Simulation summary

Within r2SCAN, Co1 Ir4 Y1 [Cmmm, #65] (P = 10 GPa) is found to have a distance from Co to its farthest first-shell neighbor of 2.513 Å and a relative volume change of -3.826 %. Within r2SCAN, Al3 Co1 Ni1 [Imm2, #44] (ε_biax = +1% in the (100) plane) is found to have a distance from Co to its farthest first-shell neighbor of 2.445 Å and a lattice strain Δd/d0 of the (100) planes of -0.674 %. Within r2SCAN, Co1 P2 Ru1 [P21/m, #11] (-0.5% strain applied along the [010] axis) is found to have a distance from Co to its farthest first-shell neighbor of 2.903 Å and an average Poisson strain of 0.132 %. Within PBEsol, Co1 Fe1 [C2/m, #12] (ε_biax = +1.5% in the (001) plane) is found to have a distance from Co to its farthest first-shell neighbor of 2.461 Å and a lattice strain Δd/d0 of the (001) planes of -1.183 %. Au3 Co2 Cu5 Fe2 [Cm, #8] (ε_biax = -1% in the (001) plane) was studied in PBEsol, where its distance from Co to its farthest first-shell neighbor equals 2.880 Å and its lattice strain Δd/d0 of the (001) planes equals 1.333 %. Within r2SCAN, Zr2CoGe2 [C2/m] (at 5 GPa) is found to have a distance from Co to its farthest first-shell neighbor of 2.423 Å and a relative volume change of -2.994 %. Co1 Mo1 Ni2 Si4 W1 [C2, #5] (P = 8 GPa) was studied in r2SCAN, where its distance from Co to its farthest first-shell neighbor equals 2.514 Å and its relative volume change equals -3.732 %. Au1 Co2 In3 Ni4 [Pm, #6] (ε_biax = +1.5% in the (001) plane) was studied in PBEsol, where its distance from Co to its farthest first-shell neighbor equals 2.970 Å and its lattice strain Δd/d0 of the (001) planes equals -2.098 %.